Ba2Ag5LaSe5S in Cm (+1% biaxial strain in the (010) plane, other dimensions held) was studied in DFT (r2SCAN), where its theoretical smallest direct gap equals 1.579 eV.